{"compound": "Ga1 Sb1 Sr1 Zr1", "space_group": "Amm2, orthorhombic", "system": "under uniaxial strain of +2% in the [100] direction", "method": "SevenNet-0 (machine-learned potential)", "remark": "doubtful: it relaxed to a cell whose proportions differ from the given one's by over 8%", "average volume per atom [A^3/atom]": 28.2}